{"formula": "single Zr adatom at a close-packed step on vicinal Pt(100)", "xc": "r2SCAN+rVV10", "remark": "this method missed its lab check on metal adatoms; the program warned about an electronic state; one such structure, met by chance", "E_ads relative to the isolated atom, incorporated or surface-restructured configuration [eV]": -9.900}